Simulation summary

(11$\bar{2}$0) MgZnO$_2$ surface (R$\bar{3}$m), d$_{slab}$ = 6.1 Å; DFT-PBE; electron affinity: 3.86 eV
Cs2Pb2ICl3Br2 (Fmmm); DFT-PBEsol; theoretical density: 4.544 g/cc; mean NN distance: 3.119 angstrom; cell parameter a: 11.20 angstrom; b-axis length: 11.78 angstrom; cell parameter along the c axis: 11.90 angstrom; mean interatomic distance between chlorine and its 2 nearest neighbouring atoms: 2.810 angstrom
GeBi$_2$Se$_2$Te$_2$ (R3m); r²SCAN+rVV10 (remark: doubtful: it includes the strain energy of another functional's geometry); formation energy: -0.28 eV per atom
potassium aluminum molybdate (KAlMo$_2$O$_8$) (P$\bar{3}$m1), neutral $\mathrm{Mo_{i}}$ defect, 36-atom host supercell; DFT-r2SCAN; net spin magnetisation per cell: 2 μ_B; highest spin magnetic moment among all atomic sites: 2.083 μ_B